Calculated properties

r2SCAN+rVV10 predicts that the reaction O-H* + MoCl5 → O-MoCl4* + HCl at a full inhibitor layer of ethanol (bound by EtOH + OH* → C2H5O* + H2O; 5.9 per nm²), less one molecule per cell, on non-crystalline HfO2 with 6.7 surface OH groups per square nanometer (A = 1.19 nm² per cell) (remark: not checked against measurements; from a constrained structure, not a true saddle; its electronic state is in doubt; one patch of a glass that a learned potential made) has an activation barrier (from the adsorbed state) of 0.33 eV. ωB97M-V//r2SCAN+rVV10 gives the reaction O-H* + Hf(NEtMe)4 → O-Hf(NEtMe)3* + HNEtMe (first ligand exchange) on hydroxylated (0001) surface of hexagonal La2O3 with 10.0 OH groups per nm² (A = 1.20 nm² per surface cell) (remark: r2SCAN+rVV10 missed its lab check on barriers; crowded by its periodic images) an activation barrier (from the adsorbed state) of 0.39 eV, a transition-state energy (relative to the separated reactants) of -1.68 eV and a reverse barrier (from the adsorbed products) of 1.16 eV. rev-vdW-DF2//r2SCAN+rVV10 gives the reaction BuCCH → C6H9* + H* (by C-H scission; BuCCH = 1-hexyne) on bare Ru(0001) surface (A = 1.01 nm² per cell) (remark: r2SCAN+rVV10 missed its lab check on barriers) an activation barrier (from the adsorbed state) of 0.66 eV and a transition-state energy (relative to the separated reactants) of -2.69 eV. RPBE//r2SCAN+rVV10 predicts that the reaction Mo(CO)5* + H2 → Mo(CO)5(H2) (which leaves the surface) on TiN(111), with a full layer of O in the places of the next N, and H on one O in three, carrying the product of Mo(CO)6 → Mo(CO)5* + CO (A = 0.93 nm² per cell) (remark: not checked against measurements; the precursor's own reaction is doubtful) has an activation barrier (from the adsorbed state) of 0.27 eV, a transition-state energy (relative to the separated reactants) of 0.31 eV and a reaction energy (from the separated reactants to the adsorbed products) of -0.31 eV. r2SCAN+rVV10 gives the reaction Si2H6(g) → SiH3* + SiH3* (dissociative adsorption) at the two atoms of one dimer (bare Ge and bare Ge) on Ge(001)-(2×1):Cl surface, apart from the reacting sites (A = 2.56 nm² per surface cell) (remark: this method missed its lab check on barriers; the saddle may be that of another motion) an activation barrier (from the adsorbed state) of 0.56 eV, a transition-state energy (relative to the separated reactants) of -0.39 eV, a reverse barrier of 1.84 eV and an overall barrier (largest rise from any state to a later one) of 0.56 eV. HSE06-D3(BJ)//r2SCAN+rVV10 with a CCSD(T) cluster correction gives the etch step (*Si)3Si• + CH3Cl(g) → (*Si)3SiCl + CH3(g) (the dangling bond taking Cl from CH3Cl) on hydrogen-terminated silicon (111) with one Si-H bond per top-layer atom (simulation cell of 1.15 nm²) (remark: this method missed its lab check on barriers; semilocal DFT tends to lower or remove radicals' barriers) an activation barrier (from the adsorbed state) of 0.55 eV, a transition-state energy (relative to the separated reactants) of 0.33 eV, a reverse barrier (from the adsorbed products) of 0.96 eV and an overall barrier (largest rise from any state to a later one, desorption included) of 0.55 eV. RPBE//r2SCAN+rVV10 gives the reaction GaH(g) + H* → GaH2* (insertion in a surface bond) at a surface Ga atom on hydrogen-covered GaN(0001) (H coverage of 3/4 monolayer, surface supercell of 1.05 nm²) (remark: not checked against measurements) an activation barrier (from the adsorbed state) of 1.58 eV, a transition-state energy (relative to the separated reactants) of -0.32 eV and a reverse barrier of 1.31 eV. rev-vdW-DF2//r2SCAN+rVV10 predicts that the reaction SiH4(g) → SiH3* + H* (dissociative adsorption) at two neighbouring rebonded atoms at a step's foot (bare Ge and bare Ge) on otherwise H-terminated Si(001)-(2×1) with rebonded SB steps (A = 4.73 nm² per surface cell) (remark: r2SCAN+rVV10 missed its lab check on barriers) has an activation barrier (from the adsorbed state) of 0.16 eV, a transition-state energy (relative to the separated reactants) of -0.29 eV and a reverse barrier of 1.54 eV. HSE06-D3(BJ)//r2SCAN+rVV10 gives the reaction AlCl3(g) → AlCl2* + Cl* (dissociative adsorption; AlCl2 goes to the N atom and Cl to the Al atom) at two bonded surface atoms (bare Al and bare N) on clean (10-10) surface of AlN (A = 1.23 nm² per surface cell) (remark: r2SCAN+rVV10 missed its lab check on barriers) an activation barrier (from the adsorbed state) of 0.26 eV, a transition-state energy (relative to the separated reactants) of -4.39 eV and a reverse barrier of 0.35 eV. optB88-vdW//r2SCAN+rVV10 gives the reaction CHO2* + H2 → HCOOH + H* at a full inhibitor layer of HCOOH (bound by HCOOH → CHO2* + ½ H2; 6.7 per nm²) on bare Cu(111) surface (A = 1.48 nm² per cell) (remark: r2SCAN+rVV10 missed its lab check on layers' densities and losses) an activation barrier (from the adsorbed state) of 0.63 eV, a transition-state energy (relative to the separated reactants) of 0.51 eV, a reaction energy (from the separated reactants to the adsorbed products) of -0.49 eV, a reaction energy (from the separated reactants to the separated products) of 0.50 eV and a desorption energy of the gaseous product of 0.99 eV. RPBE//r2SCAN+rVV10 gives the etch step (*N)2(*NH)HfF + H2O(g) → (*N)2HfF(OH)···*NH2 (H2O adding across the Hf-N back bond (to *NH); Hf in place of the reacting Si atom; the site also has a dative bond to *NH) on β-Si3N4(0001) with 6.0 NH2 and 6.0 NH per nm² (1.50 nm² cell) (remark: r2SCAN+rVV10 missed its lab check on barriers) an activation barrier (from the adsorbed state) of 0.50 eV, a transition-state energy (relative to the separated reactants) of 0.49 eV and a reverse barrier of 0.82 eV. HSE06-D3(BJ)//r2SCAN+rVV10 gives the etch step (*O)SiF3 + NH3(g) → *OH + SiF3(NH2)(g) (NH3 breaking the last Si-O back bond; once the site has reacted with 2 HF) on noncrystalline SiO2 surface with 4.1 OH per 100 Å² (Si site with initial Si-F bond lengths of 1.56, 1.57 and 1.57 Å and Si-O of 1.60 Å, cleavage of the 1.60 Å bond, 1.45 nm² surface cell) (remark: r2SCAN+rVV10 missed its lab check on barriers; a higher saddle may lie on the way; one patch of a glass that a learned potential made; one site of one small amorphous model; the surface is metastable, as it has a lower form) an activation barrier (from the adsorbed state) of 1.70 eV, a transition-state energy (relative to the separated reactants) of 0.78 eV and a reverse barrier (from the adsorbed products) of 0.80 eV. r2SCAN+rVV10 gives the reaction NH2* + H* → NH3(g) (recombinative desorption) at an adatom and the nearest rest atom (N-H and In-NH2) on otherwise H-covered InN(0001)-(2×2) N-adatom surface (A = 1.30 nm² per surface cell) (remark: this method missed its lab check on barriers) an activation barrier of 1.92 eV and a reverse barrier (from the adsorbed products) of 0.29 eV. r2SCAN+rVV10 gives the etch step CCl4(g) → CCl3 (near the surface, with no covalent bond to it) + Cl (on 1 Zr), where the CCl3 is held as a cation (CCl4 breaking its C-Cl bond) on uncovered monoclinic ZrO2 (-111) (surface area of 1.33 nm² per cell) (remark: not checked against measurements) an activation barrier (from the adsorbed state) of 1.07 eV, a transition-state energy (relative to the separated reactants) of 0.25 eV, a reverse barrier of 0.13 eV and an overall barrier (largest rise from any state to a later one) of 1.07 eV. rev-vdW-DF2//r2SCAN+rVV10 predicts that the reaction AcOH → C2H3O* + O* + H* (in which further bonds part too; AcOH = acetic acid) on bare Mo(110) (1.12 nm² cell) (remark: r2SCAN+rVV10 missed its lab check on barriers; the adsorbed molecule has a nearly broken bond) has an activation barrier (from the adsorbed state) of 0.48 eV. HSE06-D3(BJ)//r2SCAN+rVV10 gives the reaction AlMe2* → AlMe* + Me* (further dissociation; following AlMe3 → AlMe2* + Me*; the grafted Al is bonded to two O of the surface) on bare amorphous InGaZnO4 (A = 1.16 nm² per surface cell) (remark: not checked against measurements; one patch of a glass that a learned potential made) an activation barrier of 0.36 eV and a reverse barrier of 0.88 eV.